Crystal  Case  Functional  Remark  Result
bare GeO2 rutile (110)  etch step CF4(g) → CF3 (on 1 O) + F (on 1 Ge) (CF4 breaking its C-F bond), 1.07 nm² surface cell  r2SCAN+rVV10  sensitive to the slab's thickness  fluorine–carbon separation in the transition state for the bond that breaks 2.29 Å
clean InP(110)  etch step COF2(g) → COF (on 1 P) + F (on 1 In) (COF2 breaking its C-F bond), 1.47 nm² surface cell  r2SCAN+rVV10  the saddle covers only a later part of the step  fluorine-carbon distance in the transition-state geometry, for the bond that breaks 1.64 Å; lower bound on the imaginary frequency of the transition state 142 cm-1
bare amorphous Al2O3  etch step CHF3(g) → CF2 (near the surface, with no covalent bond to it) + F (on 1 Al) + H (on 1 O) (CHF3 breaking its C-F bond), 1.11 nm² cell  r2SCAN+rVV10  one patch of a glass that a learned potential made; other bonds change too  fluorine–carbon separation in the transition state for the bond that breaks 1.86 Å; lower bound on the imaginary frequency of the transition state 752 cm-1